Calculated properties

Formula  Symmetry  System  Method  Remark  Magnetic moment [μB per atom]  expt.
AmOBr  P4/nmm  -  MS-B86bl  -  2.00  -
Ru3Ge  Fm-3m  -  LDA  -  0.26  -
NiRhF6  P312  -  r2SCAN  -  0.38  -
IrCo2Cu2Al  Imm2  at 3 GPa  v2-sregTM  -  0.54  -
tetragonal Zr4FeCu3  No. 123  -  PBEsol  -  0.05  -
tetragonal ZrNi2Cu  No. 139  constrained to the ZrPd2Cu lattice  MS2  -  0.00  -
tetragonal GdAgOSe  No. 129  +4.5% biaxial strain parallel to (001)  HSE06  -  1.75  -
Mn2Fe3Al4  P-3m1  at 8 GPa  r2SCAN  -  1.36  -
rhombohedral WCo3  No. 166  -  PBEsol  -  0.15  -
rhombohedral CrAs2Se6  No. 146  -  TM  -  0.23  -
trigonal PbMn2Cl6  No. 162  +2% uniaxial strain parallel to [0001]  HSE06  -  1.11  -
orthorhombic MoAu3  No. 59  -  LDA  -  0.16  -
HfZrVS6  P312  -  rev-vdW-DF2  -  0.11  -
rhombohedral Hf2Re3Fe  No. 166  -  optPBE-vdW  -  0.39  -
tetragonal NdSH  No. 129  -  LDA (VWN)  -  1.01  -
tetragonal MoZn2Cu  No. 139  -  PBEsol  -  0.19  -
PdPtNi6  P-6m2  spins ferromagnetic  PBEsol+SOC  -  0.57  -
tetragonal Fe4Co3  No. 139  -  PBEsol  -  2.25  -
tetragonal Ir3Co2  No. 139  -  LDA  -  0.40  -
monoclinic Gd3SbO3  No. 12  under an applied pressure of 10 GPa  r2SCAN  not the ground state  3.00  -
tetragonal Hf3FeIr2  No. 123  -  PBEsol  -  0.13  -
rhombohedral CrHgO2  No. 166  FM configuration  LDA  -  0.58  -
tetragonal ordered MnAl0.5Ga0.5  No. 123  constrained to the Mn2CuGa lattice  r2SCAN  -  1.40  -
Mn4N  Pm-3m  +1.6% uniaxial strain along [111]  r2SCAN  -  2.82  unstrained Mn4N (fcc, Pm-3m): saturation moment per atom = 0.228 μB